When a near-interface N dangling bond back-bonded to three Ga atoms in Al2O3/GaN(0001) (1.0 Å into the GaN from interface 2, the N face, (000-1), of GaN against Al2O3, total charge 0, reaction: N• + H2 → N-H + H) is calculated with r2SCAN+rVV10 (remark: one path at one site in one model; the top is that of the reactants' approach, before the bond breaks; not checked against measurements), the energy of the transition state with respect to the neutral dangling bond plus free H2 is 0.35 eV.